## Sc4Cu3Ag3 (space group Amm2)
AM05 results
remark: doubtful: it includes the strain energy of another functional's geometry
Sc2Ag3–Sc2Cu3 mixing energy (I4/mmm endmembers as reference): 24.99 meV atom⁻¹